DFT results

Mg4SSe2Te (Cm)
functional: GGA-PBEsol
theoretical band gap: 1.89 eV

Mg1 O2 Sn1 (P4mm)
functional: DFT-LDA
theoretical band gap: 1.58 eV

O7 P2 Si1 (P63/m), +1.5% isotropic strain within the (0001) plane
functional: HSE06@PBE
theoretical band gap: 8.00 eV

Ca1 Pd2 (Fd-3m), using the CaAl2 cell parameters
functional: GGA-PBEsol
theoretical band gap: 0.00 eV